Compound	Symmetry	Functional	Bulk modulus [GPa]
cubic Ta3Mo	Fm-3m	DFT (r2SCAN)	220
orthorhombic Ba2Sn2Bi	Immm	r2SCAN+rVV10	37
ScMg2Ni	Cmcm	DFT (r2SCAN)	60
trigonal Ti4Ga2CN	P-3m1	DFT (r2SCAN)	159
monoclinic KSH	P21/m	DFT (r2SCAN)	16
monoclinic Sc3Be2Si4	C2/m	DFT (r2SCAN)	108
YCuSi	P63/mmc	DFT (PBEsol)	104
monoclinic Na2ZnPtO4	P2/m	DFT (r2SCAN)	119
6H-perovskite Ba3MgIr2O9	-	DFT (r2SCAN)	121
tetragonal VSCl	I-4m2	DFT (r2SCAN)	43
orthorhombic Ag2SnSe2S	Cmc21	r2SCAN+rVV10	48
triclinic Au11V6O26	P-1	r2SCAN+U	54